First-principles data

Task: estimate the DFT-HSE06 result for K₃PS₃ (space group R3m, rhombohedral).
Answer: volume 28.2 Å³/atom